Calculated properties

formula; symmetry; case; theory; calculated lowest direct bandgap [eV]
β-trigermanium tetranitride; P6_3/m; -0.8% uniaxial strain along [0001]; DFT (LDA); 1.857